DFT results

* gaseous Ru(EtCp)Me⁺, doublet, cation of: (ethylcyclopentadienyl)(methyl)ruthenium: ωB97X-D3(BJ) shortest Ru–C bond length (central atom to ligand) 1.990 angstrom, longest centre–ligand distance r_max(Ru–C) 2.305 angstrom, C-Ru-EtCp angle 127 degrees